Calculated properties

Formula & Space group & System & Method & Result \\
\hline
InGaAsBi & R3m & - & DFT-PBE & lowest optical phonon frequency at Γ (imaginary shown as negative) 35.77 cm^-1 \\
PbZnSSe & P3m1 & uniaxial strain ∥ [0001]: -3% & DFT (LDA) & lowest optical phonon frequency at Γ (imaginary shown as negative) 17.91 cm^-1 \\
InAlPSb & P-4m2 & - & DFT-PBEsol & lowest optical phonon frequency at Γ (imaginary shown as negative) 46.34 cm^-1 \\
Cs2AuCuO2 & C2/m & - & PBE+U+D4 & lowest optical phonon frequency at Γ (imaginary shown as negative) 28.37 cm^-1 \\
AlBN2 & P3m1 & uniaxial strain ∥ [0001]: +1.2% & DFT-PBE & lowest optical phonon frequency at Γ (imaginary shown as negative) 305.4 cm^-1 \\
AlGaPAs & Pmc21 & external pressure of 1 GPa & DFT-PBEsol & lowest optical phonon frequency at Γ (imaginary shown as negative) 66.81 cm^-1 \\
Mo2Ti2CN3 & R3m & - & PET-OMAD-S (machine-learned potential) & lowest optical phonon frequency at Γ (imaginary shown as negative) 115.8 cm^-1 \\
SnHfGe2 & R3m & - & PET-OMAD-S (machine-learned potential) & lowest optical phonon frequency at Γ (imaginary shown as negative) -65.69 cm^-1 \\
ZrSi5N8 & Pm & - & GFN1-xTB (tight binding) & lowest optical phonon frequency at Γ (imaginary shown as negative) 64.98 cm^-1 \\
CdSb-type ZnSb & - & - & DFT-r2SCAN & lowest optical phonon frequency at Γ (imaginary shown as negative) 41.96 cm^-1 \\
BaS2 & C2/c & +3% (001) biaxial strain & DFT-PBEsol & lowest optical phonon frequency at Γ (imaginary shown as negative) 69.29 cm^-1; relative permittivity εr (electronic contribution, averaged over directions) 5.240; long-wavelength refractive index n∞ averaged over polarisation directions 2.289 \\
TiAs & Fm-3m & -1.5% biaxial strain in the (001) plane & optB88-vdW & lowest optical phonon frequency at Γ (imaginary shown as negative) 244.5 cm^-1 \\